{"formula": "F2MnSb", "sg": "R-3m, rhombohedral", "xc": "r²SCAN+U+rVV10", "daylight transmission at 10 nm thickness [%]": 48, "energy width ΔE of the hyperbolic window [eV]": 2.68, "average interband contribution to Im(ε) in the 800–2500 nm range": 0.00}
{"formula": "Ba5I3P5", "sg": "C2/m, monoclinic", "xc": "r²SCAN+rVV10", "daylight transmission at 10 nm thickness [%]": 76, "energy width ΔE of the hyperbolic window [eV]": 0.52, "average interband contribution to Im(ε) in the 800–2500 nm range": 0.71}
{"formula": "Cs2NaSb2Sn", "sg": "Ibam, orthorhombic", "xc": "r²SCAN+rVV10", "daylight transmission at 10 nm thickness [%]": 48, "energy width ΔE of the hyperbolic window [eV]": 0.43, "average interband contribution to Im(ε) in the 800–2500 nm range": 2.6}
{"formula": "Ba4Pd", "sg": "I4/mmm, tetragonal", "xc": "r²SCAN+rVV10", "daylight transmission at 10 nm thickness [%]": 49, "energy width ΔE of the hyperbolic window [eV]": 0.00, "average interband contribution to Im(ε) in the 800–2500 nm range": 25}
{"formula": "CsNa2Te2", "sg": "P21/m, monoclinic", "xc": "r²SCAN+rVV10", "daylight transmission at 10 nm thickness [%]": 90, "energy width ΔE of the hyperbolic window [eV]": 1.09, "average interband contribution to Im(ε) in the 800–2500 nm range": 0.08}